Hf2Si (space group I4/mcm, tetragonal) by r2SCAN → density of states at the Fermi energy including spin-orbit interaction 0.38 per eV per atom, E_coh with spin-orbit coupling 6.36 eV per atom
Ba2ZnN2 (space group I4/mmm, tetragonal), at T = 300 K by r2SCAN → cubic anharmonic force as a percentage of the harmonic force at classical thermal displacements 21, four-phonon percentage of the total scattering rate of heat-carrying phonons 15, percentage of lattice thermal conductivity from wave-like tunnelling 7
hexagonal SrNiO3 (space group P6_3/mmc, hexagonal), hole-type charge carriers by r2SCAN+U + SOC → Seebeck coefficient at 600 K and a carrier concentration of 1e+18 cm⁻³ 675 μV/K, Seebeck coefficient at 600 K and a carrier concentration of 1e+19 cm⁻³ 477 μV/K, Seebeck coefficient at 600 K and a carrier concentration of 1e+20 cm⁻³ 283 μV/K, Seebeck coefficient at 600 K and a carrier concentration of 1e+21 cm⁻³ 126 μV/K
Sb3O2F5 (space group P2/c) by r2SCAN+rVV10 and r2SCAN → wavenumber of the most intense Raman band 521 cm^-1, strongest Raman peak area as % of total spectral area 11, Raman efficiency (strongest line) 79 ×10⁻⁹ per cm per sr, Raman efficiency summed over all modes 690 ×10⁻⁹ per cm per sr, isotropic average of the electronic dielectric tensor 3.22
AgZnAsO4 (space group I-4, tetragonal) by r2SCAN + SOC → intrinsic carrier density at 900 K 2.3e+16 per cm³
CsCl-type CaO, electrons as charge carriers by r2SCAN + SOC → Seebeck coefficient at 300 K and a carrier concentration of 1e+18 cm⁻³ -531 μV/K, Seebeck coefficient at 300 K and a carrier concentration of 1e+19 cm⁻³ -334 μV/K, Seebeck coefficient at 300 K and a carrier concentration of 1e+20 cm⁻³ -152 μV/K, Seebeck coefficient at 300 K and a carrier concentration of 1e+21 cm⁻³ -43 μV/K
RbLuS2 (space group R-3m, rhombohedral) by r2SCAN+rVV10 → rms vibrational amplitude of rubidium along a single axis at T = 0 K 0.049 Å, rms vibrational amplitude of lutetium along a single axis at T = 0 K 0.034 Å, rms vibrational amplitude of sulfur along a single axis at T = 0 K 0.050 Å
BiGaTe (space group Cm, monoclinic) by HSE06 → electronic part of the relative permittivity (ε_el) 9.52, real part of the refractive index 3.09, n_max − n_min 0.475, normal-incidence reflectivity from ε_∞ 0.261, electronic polarizability 18.5 Å³ per formula unit
Y3GaS6 (space group Cmc2_1, orthorhombic), hole-type charge carriers by HSE06 + SOC → Seebeck coefficient at 600 K and a carrier concentration of 1e+18 cm⁻³ 686 μV/K, Seebeck coefficient at 600 K and a carrier concentration of 1e+19 cm⁻³ 489 μV/K, Seebeck coefficient at 600 K and a carrier concentration of 1e+20 cm⁻³ 297 μV/K, Seebeck coefficient at 600 K and a carrier concentration of 1e+21 cm⁻³ 143 μV/K
murdochite-type Mg6MnO8 by r2SCAN+U → phonon free energy F_ph(50 K) 77 meV/atom, phonon free energy F_ph(100 K) 76 meV/atom, phonon free energy F_ph(200 K) 72 meV/atom, phonon free energy F_ph(298 K) 61 meV/atom, phonon free energy F_ph(600 K) -5 meV/atom, phonon free energy F_ph(1000 K) -147 meV/atom
RbCaH3 (space group Pm-3m) by r2SCAN → formation energy -0.50 eV per atom
Sc2S3 (space group Pnma, orthorhombic) by r2SCAN → largest phonon frequency in the Brillouin zone 439 cm^-1, frequency of the uppermost LO branch as q → 0 439 cm^-1, phonon band centre 221 cm^-1, Debye temperature from the mean lattice vibrational frequency 423 K, maximum phonon gap width Δω_max 0 cm^-1, phonon zero-point energy E_ZP 41.0 meV/atom